Calculations on a vacancy of N next to a vacancy of Si in β-Si3N4 (P63/m) (on the N site with 3 Si neighbours at a mean 1.73 Å, net spin 1 μB at charge 0 and 0 μB at charge -1, in a metastable form at charge -1) with r²SCAN (remark: such energies were too low in their lab check) yield an E_em^vert (e⁻ capture, initial q = 0) of 3.10 eV, a vertical electron photoionization energy of the defect in charge state -1 of 4.36 eV, a vertical emission energy for recombination of a valence band hole with the defect in charge state -1 of 0.63 eV and a vertical hole photoionization energy of the defect in charge state 0 of 1.88 eV.